* ordered NaAl<sub>0.5</sub>Ga<sub>0.5</sub>Te<sub>2</sub> in I-42m: WC (remark: without LO-TO splitting) ω<sub>max</sub>(Γ) 312 1/cm